Calculated properties

At the PBEsol level, the CsCl-type ScZn(110) surface (9.3 Å slab) shows a γ_surf of 1.49 J/m².

At the SevenNet-0 (machine-learned potential) level, the cubic NbNiCuAl(110) surface in F-43m (6.3 Å slab) shows a γ_surf of 1.39 J/m².

In experiments on MgO (Fm-3m), the mean surface energy is 1 J/m² (298 K). According to BEEF-vdW, the (11-20) surface of MgO in P63mc (8.1 Å film) has a γ_surf of 1.40 J/m².

At the LDA level, the orthorhombic V5Ir(010) surface in Cmmm (6.2 Å slab) (remark: doubtful: it includes the strain energy of another functional's geometry) shows a γ_surf of 3.75 J/m².

At the LDA level, the tetragonal LuZnSn2(100) surface in P4/nmm (6.4 Å slab) (remark: doubtful: it includes the strain energy of another functional's geometry) shows a γ_surf of 1.17 J/m².

At the HSE06 level, the trigonal Ba2H3I(11-20) surface in P-3m1 (6.7 Å slab) shows a γ_surf of 0.37 J/m².

According to PBEsol, the tetragonal VWRu(100) surface in P4/nmm (4.5 Å slab) has a γ_surf of 3.45 J/m².

At the r²SCAN level, the orthorhombic NbCoP(010) surface in Pnma (5.4 Å slab) shows a γ_surf of 2.67 J/m².

According to r2SCAN+SOC, the (110) surface of IrRhZnAl in F-43m (6.3 Å film) has a γ_surf of 2.19 J/m².

At the r2SCAN+D4 level, the orthorhombic Na5InO4(010) surface in Pmmn (3.8 Å slab) shows a γ_surf of 0.90 J/m².

According to MACE-MPA-0 (machine-learned potential), the tetragonal Cs2AgCuBr6(100) surface in I4/mmm (7.4 Å slab) has a γ_surf of 0.08 J/m².

According to SevenNet-0 (machine-learned potential), the monoclinic Ca4PtAu(001) surface in C2/c (10.9 Å slab) has a γ_surf of 0.42 J/m².

At the PET-OMAD-S+D3(BJ) (machine-learned potential) level, the orthorhombic RbCa2Cl5(100) surface in Immm (8.4 Å slab) shows a γ_surf of 0.43 J/m².

At the r2SCAN+D4 level, the tetragonal AgAl3(100) surface in P4/nmm (7.2 Å slab) shows a γ_surf of 1.18 J/m².

At the HISS+SOC level, the tetragonal Sc2Sb(101) surface in P4/nmm (3.7 Å slab) (remark: doubtful: it includes the strain energy of another functional's geometry) shows a γ_surf of 1.50 J/m².

At the PET-MAD-S 1.6 (machine-learned potential) level, the cubic SrTl3(111) surface in Pm-3m (16.9 Å slab) shows a γ_surf of 0.47 J/m².